Computed values

(11-20)-oriented Ni2Au3CuSn6 surface (P-31m, #162), 7.2 Å slab by DFT (PBEsol) -> DOS within ~0.2 eV of EF 0.521 states/eV per atom
(001)-oriented Ti3SiC surface (Pnma, #62), 5.9 Å slab by HSE06 hybrid DFT (remark: doubtful: it includes the strain energy of another functional's geometry) -> E_surf 2.54 J/m²
CoNi2CuAl4 (P4mm, #99) by r2SCAN meta-GGA -> DOS within ~0.4 eV of EF 0.312 states/eV per atom, spin polarization around the Fermi energy 7.07 %, highest spin moment of any atom 0.776 μ_B
(100)-oriented AlGa2N3 surface (Cmc21, #36), 4.7 Å slab by DFT (PBEsol) -> E_surf 2.01 J/m²